| Crystal | Case | Functional | Remark | Φ (with adsorbate) [eV] |
|---|---|---|---|---|
| clean Ru(0001) | reacted AlCl3 (split into AlCl2 (on Ru) and Cl (on Ru)), coverage 0.99 per nm² | r2SCAN on r2SCAN+rVV10 geometries | other products may be lower | 5.49 |